First-principles data

Crystal, Space group, Case, Theory, Remark, Upper limit of the stable charge-state range [e], Minimum stable charge state [e]
InAl3P4, P-43m, "Ti on Al's site, an ordered alloy", DD-RSH-CAM, this method missed its lab check, 1, -1